Calculated properties

Q: What does r2SCAN with semicore states give for a Zn atom (bonded to 4 O at 1.91 to 2.15 Å) in amorphous Ga-Zn-O with Ga:Zn = 1:2 (defect-free quenched configuration #5) (remark: such values missed their lab check; a learned potential made the glass; the sign means little, as η is near 1)?
A: The quadrupole coupling C_Q of ⁶⁷Zn is 25.2 MHz.

Task: estimate the DFT-r2SCAN result for a Zn atom (with a share of the trapped electrons; neighbours O at 1.97, 1.98 and 2.19 Å; nearest metal In at 2.62 Å; 2.77 Å from the defect) at interstitial H (charge -1; as a hydroxyl; nearest metals Zn at 2.4 Å, Ga at 2.4 Å, In at 2.7 Å, Zn at 2.8 Å and Zn at 2.8 Å) in amorphous oxide with a metal composition of In:Ga:Zn = 1:3:2 (remark: such values missed their lab check; a learned potential made the glass; metals trap two of the electrons, and in HSE06 such forms are almost never as stable as charge +1).
Answer: quadrupole coupling C_Q of ⁶⁷Zn 25.2 MHz and field-gradient asymmetry η 0.31

Q: What does LAK on r2SCAN geometries give for a Zn atom (bonded to 4 O; to 5 O without the defect; 3.99 Å from the defect) at an O vacancy holding two H (charge 0; as two H on metals; the missing O was bonded to 2 In and 1 Zn; nearest metals Zn at 2.0 Å, In at 2.1 Å, Zn at 2.9 Å, In at 3.1 Å and Zn at 3.4 Å) in amorphous In-Ga-Zn oxide (In:Ga:Zn = 2:1:2) (remark: such values missed their lab check; a learned potential made the glass; includes a lasting rearrangement of the glass)?
A: The quadrupole coupling C_Q of ⁶⁷Zn is -25.7 MHz.

Q: What does DFT-r2SCAN give for a Zn atom (bonded to 4 O; 3.28 Å from the defect) at an O vacancy (charge +2; the missing O was bonded to 2 Ga and 1 Zn; nearest metals Zn at 1.8 Å, Ga at 2.1 Å, Ga at 2.6 Å, Zn at 3.0 Å and Ga at 3.3 Å) in amorphous Ga-Zn-O with Ga:Zn = 2:1 (remark: such values missed their lab check; a learned potential made the glass)?
A: The quadrupole coupling C_Q of ⁶⁷Zn is 9.0 MHz and the field-gradient asymmetry η is 0.25.

Task: estimate the LAK on r2SCAN geometries result for a Zn atom (bonded to 4 O at 1.98 to 2.02 Å) in amorphous Ga-Zn-O with Ga:Zn = 5:1 (defect-free quenched configuration #8) (remark: such values missed their lab check; a learned potential made the glass).
Answer: quadrupole coupling C_Q of ⁶⁷Zn 17.3 MHz

Q: What does LAK on r2SCAN geometries give for a Zn atom (bonded to 4 O; 3.36 Å from the defect) at an O vacancy with one H 2.1 Å away (charge -1; as H on metal; the missing O was bonded to 2 Ga and 1 Zn; the metals nearest to the vacant site are Ga at 1.6 Å, Zn at 1.9 Å, Ga at 1.9 Å, Ga at 2.7 Å and Zn at 3.4 Å) in amorphous oxide with a metal composition of In:Ga:Zn = 2:1:1 (remark: such values missed their lab check; a learned potential made the glass; it may ionize in a larger cell; metals trap two of the electrons, and in HSE06 such forms are almost never as stable as charge +1)?
A: The quadrupole coupling C_Q of ⁶⁷Zn is -7.7 MHz.

Task: estimate the DFT-r2SCAN result for a Zn atom (bonded to 4 O; 3.48 Å from the defect) (the lower in coupling of 2 such) at an O vacancy with one H 2.8 Å away (charge -1; as H on metal; the missing O was bonded to 1 Ga and 2 Zn; the metals nearest to the vacant site are Zn at 1.5 Å, Ga at 1.6 Å, Zn at 1.9 Å, Zn at 3.2 Å and Zn at 3.5 Å) in amorphous Ga-Zn-O with Ga:Zn = 1:5 (remark: such values missed their lab check; a learned potential made the glass; metals trap two of the electrons, and in HSE06 such forms are almost never as stable as charge +1).
Answer: quadrupole coupling C_Q of ⁶⁷Zn 6.6 MHz and field-gradient asymmetry η 0.87

Q: What does r2SCAN with semicore states give for a Zn atom (bonded to 4 O at 1.86 to 2.09 Å) in amorphous oxide with a metal composition of In:Ga:Zn = 2:1:3 (defect-free quenched configuration #3) (remark: such values missed their lab check; a learned potential made the glass)?
A: The quadrupole coupling C_Q of ⁶⁷Zn is -27.4 MHz.

Q: What does HSE06 on r2SCAN geometries give for a Zn atom (bonded to 5 O; 3.93 Å from the defect) at an O vacancy with one H 2.6 Å away (charge -1; as H on metal; the missing O was bonded to 2 In and 2 Zn; the metals nearest to the vacant site are In at 1.6 Å, In at 2.0 Å, Zn at 2.2 Å, Zn at 2.3 Å and Ga at 3.4 Å) in amorphous InGaZnO4 of low density (5.24 g/cm³) (remark: such values missed their lab check; a learned potential made the glass; metals trap two of the electrons, and in HSE06 such forms are almost never as stable as charge +1)?
A: The quadrupole coupling C_Q of ⁶⁷Zn is 13.7 MHz.

Task: estimate the HSE06 on r2SCAN geometries result for a Zn atom (neighbours O at 1.97, 1.98 and 1.98 Å; H at 1.59 Å; nearest metal Zn at 2.84 Å; 1.59 Å from the defect) at an O vacancy with one H 2.5 Å away (charge -1; as H on metal; the missing O was bonded to 2 In and 2 Zn; the metals nearest to the vacant site are In at 1.6 Å, In at 1.9 Å, In at 2.5 Å, Zn at 2.5 Å and Zn at 2.8 Å) in amorphous oxide with a metal composition of In:Ga:Zn = 5:1:6 (remark: such values missed their lab check; a learned potential made the glass; it may ionize in a larger cell; metals trap two of the electrons, and in HSE06 such forms are almost never as stable as charge +1; includes a lasting rearrangement of the glass).
Answer: quadrupole coupling C_Q of ⁶⁷Zn 12.5 MHz and field-gradient asymmetry η 0.07

Q: What does LAK on r2SCAN geometries give for a Zn atom (bonded to 4 O; to 3 O without the defect; 3.87 Å from the defect) at an O vacancy with one H 3.8 Å away (charge -1; as H on metal; the missing O was bonded to 1 In, 1 Ga and 2 Zn; the metals nearest to the vacant site are Zn at 1.6 Å, In at 1.6 Å, Zn at 2.1 Å, Zn at 2.4 Å and Ga at 2.9 Å) in amorphous In-Ga-Zn oxide (In:Ga:Zn = 1:1:4) (remark: such values missed their lab check; a learned potential made the glass; it may ionize in a larger cell; metals trap two of the electrons, and in HSE06 such forms are almost never as stable as charge +1)?
A: The quadrupole coupling C_Q of ⁶⁷Zn is 31.8 MHz.

Task: estimate the HSE06 on r2SCAN geometries result for a Zn atom (bonded to 4 O; 2.46 Å from the defect) at interstitial H (charge -1; as H on metal; nearest metals Zn at 1.7 Å, In at 2.0 Å, Zn at 2.5 Å, Zn at 3.2 Å and In at 3.3 Å) in amorphous In-Zn-O with In:Zn = 5:1 (remark: such values missed their lab check; a learned potential made the glass; usually not the lowest form at this charge).
Answer: quadrupole coupling C_Q of ⁶⁷Zn -18.7 MHz

Task: estimate the r2SCAN with semicore states result for a Zn atom (bonded to 4 O at 1.97 to 2.04 Å) in amorphous In-Ga-Zn oxide (In:Ga:Zn = 5:1:3) (defect-free, quenched sample 5) (remark: such values missed their lab check; a learned potential made the glass; the sign means little, as η is near 1).
Answer: quadrupole coupling C_Q of ⁶⁷Zn -10.4 MHz

Task: estimate the r2SCAN with semicore states result for a Zn atom (bonded to 4 O at 1.89 to 2.05 Å) in amorphous oxide with a metal composition of In:Ga:Zn = 3:1:1 (defect-free quenched configuration #5) (remark: such values missed their lab check; a learned potential made the glass).
Answer: quadrupole coupling C_Q of ⁶⁷Zn 23.2 MHz

Task: estimate the LAK on r2SCAN geometries result for a Zn atom (bonded to 4 O; 3.90 Å from the defect) at an O vacancy (charge 0; the missing O was bonded to 2 In and 1 Zn; nearest metals In at 1.6 Å, Zn at 1.6 Å, In at 2.1 Å, Zn at 2.9 Å and Zn at 3.2 Å) in amorphous In-Zn oxide (In:Zn = 1:2) (remark: such values missed their lab check; a learned potential made the glass).
Answer: quadrupole coupling C_Q of ⁶⁷Zn -15.5 MHz

Q: What does LAK on r2SCAN geometries give for a Zn atom (bonded to 4 O at 1.90 to 2.06 Å) in amorphous oxide with a metal composition of In:Ga:Zn = 1:4:1 (defect-free quenched configuration #4) (remark: such values missed their lab check; a learned potential made the glass)?
A: The quadrupole coupling C_Q of ⁶⁷Zn is 22.0 MHz.

Q: What does DFT-r2SCAN give for a Zn atom (bonded to 4 O; 3.87 Å from the defect) (the higher in coupling of 2 such) at interstitial H (charge +1; as a hydroxyl; nearest metals Zn at 2.4 Å, Zn at 2.4 Å, Zn at 2.6 Å, Zn at 2.6 Å and In at 2.7 Å) in amorphous In-Zn oxide (In:Zn = 1:5) (remark: such values missed their lab check; a learned potential made the glass)?
A: The quadrupole coupling C_Q of ⁶⁷Zn is 27.2 MHz and the field-gradient asymmetry η is 0.42.

Q: What does r2SCAN with semicore states give for a Zn atom (bonded to 4 O at 1.91 to 2.06 Å) in amorphous In-Ga-Zn oxide (In:Ga:Zn = 4:1:1) (defect-free, quenched sample 6) (remark: such values missed their lab check; a learned potential made the glass)?
A: The quadrupole coupling C_Q of ⁶⁷Zn is -20.0 MHz.

Q: What does HSE06 on r2SCAN geometries give for a Zn atom (bonded to 4 O; 3.59 Å from the defect) at an O vacancy (charge +2; the missing O was bonded to 1 In, 1 Ga and 1 Zn; nearest metals Ga at 2.2 Å, In at 2.5 Å, Zn at 2.6 Å, In at 3.1 Å and Ga at 3.5 Å) in amorphous oxide with a metal composition of In:Ga:Zn = 3:2:1 (remark: such values missed their lab check; a learned potential made the glass)?
A: The quadrupole coupling C_Q of ⁶⁷Zn is 16.2 MHz.

Q: What does HSE06 on r2SCAN geometries give for a Zn atom (bonded to 3 O; to 4 O without the defect; 1.62 Å from the defect) at an O vacancy (charge 0; the missing O was bonded to 1 Ga and 2 Zn; nearest metals Ga at 1.5 Å, Zn at 1.6 Å, Zn at 1.8 Å, Zn at 2.9 Å and Zn at 3.8 Å) in amorphous Ga-Zn-O with Ga:Zn = 1:1 (remark: such values missed their lab check; a learned potential made the glass)?
A: The quadrupole coupling C_Q of ⁶⁷Zn is 17.3 MHz.

Q: What does DFT-r2SCAN give for a Zn atom (bonded to 4 O; 3.24 Å from the defect) at an O vacancy with one H 2.1 Å away (charge -1; as H on metal; the missing O was bonded to 2 Ga and 1 Zn; the metals nearest to the vacant site are Ga at 1.4 Å, Ga at 1.4 Å, Zn at 2.1 Å, In at 3.1 Å and Zn at 3.1 Å) in amorphous oxide with a metal composition of In:Ga:Zn = 1:1:2 (remark: such values missed their lab check; a learned potential made the glass; metals trap two of the electrons, and in HSE06 such forms are almost never as stable as charge +1)?
A: The quadrupole coupling C_Q of ⁶⁷Zn is -16.6 MHz and the field-gradient asymmetry η is 0.83.

Q: What does r2SCAN with semicore states give for a Zn atom (bonded to 4 O at 1.90 to 2.07 Å) in amorphous oxide with a metal composition of In:Ga:Zn = 1:3:6 (defect-free quenched configuration #6) (remark: such values missed their lab check; a learned potential made the glass)?
A: The quadrupole coupling C_Q of ⁶⁷Zn is -23.6 MHz.

Q: What does HSE06 on r2SCAN geometries give for a Zn atom (neighbours O at 1.94, 2.04 and 2.06 Å; H at 1.62 Å; nearest metal In at 3.02 Å; 1.62 Å from the defect) at an O vacancy holding one H (charge -1; as H on metal; the missing O was bonded to 1 In, 1 Ga and 2 Zn; nearest metals Ga at 2.0 Å, Zn at 2.1 Å, Zn at 2.1 Å, In at 2.5 Å and Ga at 3.3 Å) in amorphous oxide with a metal composition of In:Ga:Zn = 3:1:2 (remark: such values missed their lab check; a learned potential made the glass; it may ionize in a larger cell; metals trap two of the electrons, and in HSE06 such forms are almost never as stable as charge +1)?
A: The quadrupole coupling C_Q of ⁶⁷Zn is 25.9 MHz and the field-gradient asymmetry η is 0.63.

Q: What does DFT-r2SCAN give for a Zn atom (bonded to 4 O; 3.59 Å from the defect) at interstitial H (charge +1; as a hydroxyl; nearest metals Zn at 2.3 Å, Zn at 2.4 Å, In at 2.6 Å, In at 2.8 Å and In at 2.9 Å) in amorphous In-Zn-O with In:Zn = 1:3 (remark: such values missed their lab check; a learned potential made the glass)?
A: The quadrupole coupling C_Q of ⁶⁷Zn is 21.7 MHz and the field-gradient asymmetry η is 0.80.